- La2FeAlO6 (P4/mmm): CHGNet 0.3.0 (machine-learned potential) G_VRH 80.05 GPa, E_VRH 208.0 GPa, elastic stiffness coefficient c11 280.2 GPa, elastic stiffness coefficient c12 127.7 GPa, elastic stiffness coefficient c13 119.8 GPa, elastic stiffness coefficient c33 260.3 GPa
- Al2InGaO6 (R3): MACE-MPA-0+D3(BJ) (machine-learned potential) G_VRH 100.9 GPa, E_VRH 260.4 GPa, elastic stiffness coefficient c11 373.6 GPa, elastic stiffness coefficient c12 163.8 GPa, elastic stiffness coefficient c13 118.4 GPa, elastic stiffness coefficient c33 325.1 GPa
- Cu3Au-type AuAg3: PET-OMAD-S (machine-learned potential) G_VRH 41.59 GPa, E_VRH 112.1 GPa, elastic stiffness coefficient c11 161.5 GPa, elastic stiffness coefficient c12 103.4 GPa, elastic stiffness coefficient c44 52.93 GPa, Poisson's ratio (Voigt–Reuss–Hill average) 0.348
- Ag3Bi2SbTe6 (P-3m1): SevenNet-l3i5 (machine-learned potential) G_VRH 16.98 GPa, E_VRH 45.52 GPa, elastic stiffness coefficient c11 72.43 GPa, elastic stiffness coefficient c12 34.72 GPa, elastic stiffness coefficient c13 37.98 GPa, elastic stiffness coefficient c33 61.57 GPa
- MgZr2P3Cl (P4/mmm): MACE-MPA-0 (machine-learned potential) G_VRH 56.17 GPa, E_VRH 139.9 GPa, elastic stiffness coefficient c11 177.3 GPa, elastic stiffness coefficient c12 78.41 GPa, elastic stiffness coefficient c13 20.88 GPa, elastic stiffness coefficient c33 228.9 GPa
- GeTiO4 (F-43m): PBE G_VRH 21.36 GPa, E_VRH 59.71 GPa, elastic stiffness coefficient c11 115.3 GPa, elastic stiffness coefficient c12 88.07 GPa, elastic stiffness coefficient c44 28.92 GPa
- HgPSe2 (R-3m): PET-OMat-S (machine-learned potential) G_VRH 13.63 GPa, E_VRH 37.92 GPa, elastic stiffness coefficient c11 96.18 GPa, elastic stiffness coefficient c12 38.94 GPa, elastic stiffness coefficient c13 43.96 GPa, elastic stiffness coefficient c33 78.38 GPa
- ordered CuAl0.5Ga0.5O2 (P-3m1): SevenNet-l3i5+D3(BJ) (machine-learned potential) G_VRH 64.68 GPa, E_VRH 172.2 GPa, elastic stiffness coefficient c11 249.4 GPa, elastic stiffness coefficient c12 79.95 GPa, elastic stiffness coefficient c13 109.9 GPa, elastic stiffness coefficient c33 542.2 GPa
- CuAu-ordered In0.5Ga0.5Sb (P-4m2): MACE-MPA-0+D3(BJ) (machine-learned potential) G_VRH 20.64 GPa, E_VRH 54.34 GPa, ΔE relative to P3m1 -3.16 meV atom⁻¹, Poisson's ratio (Voigt–Reuss–Hill average) 0.316, empirical Vickers hardness estimate 3.116 GPa, longitudinal acoustic velocity (polycrystalline average) 3.698 km/s
- Al3P2As (P3m1): GFN1-xTB (tight binding) G_VRH 34.53 GPa, E_VRH 88.82 GPa, elastic stiffness coefficient c11 123.6 GPa, elastic stiffness coefficient c12 46.44 GPa, elastic stiffness coefficient c13 38.01 GPa, elastic stiffness coefficient c33 131.4 GPa
- RbNbF3 (Pm-3m): MACE-MPA-0 (machine-learned potential) G_VRH 14.81 GPa, E_VRH 41.47 GPa, elastic stiffness coefficient c11 120.3 GPa, elastic stiffness coefficient c12 44.12 GPa, elastic stiffness coefficient c44 6.89 GPa, Poisson's ratio (Voigt–Reuss–Hill average) 0.401
- Zn3STe2 (I-4m2): PBE G_VRH 24.65 GPa, E_VRH 63.53 GPa, elastic stiffness coefficient c11 90.17 GPa, elastic stiffness coefficient c12 22.25 GPa, elastic stiffness coefficient c13 39.38 GPa
- WSSe (P-3m1): PET-OMat-S+D3(BJ) (machine-learned potential) G_VRH 37.70 GPa, E_VRH 93.43 GPa, elastic stiffness coefficient c11 211.0 GPa, elastic stiffness coefficient c12 45.29 GPa, elastic stiffness coefficient c13 15.26 GPa, elastic stiffness coefficient c33 62.84 GPa
- TiAgAl2 (P4/mmm): EAM (force field) (remark: doubtful: it relaxed to a cell whose proportions differ from the given one's by over 8%) G_VRH 22.23 GPa, E_VRH 61.25 GPa, elastic stiffness coefficient c11 108.8 GPa, elastic stiffness coefficient c12 85.26 GPa, elastic stiffness coefficient c13 70.96 GPa, elastic stiffness coefficient c33 90.72 GPa
- Ba2NbPbO6 (P4/mmm): MACE-MPA-0 (machine-learned potential) G_VRH 55.64 GPa, E_VRH 142.8 GPa, elastic stiffness coefficient c11 220.8 GPa, elastic stiffness coefficient c12 63.89 GPa, elastic stiffness coefficient c13 58.65 GPa, elastic stiffness coefficient c33 186.8 GPa
- Fe5Ni (Cmmm): PET-OMat-S (machine-learned potential) G_VRH 67.69 GPa, E_VRH 175.9 GPa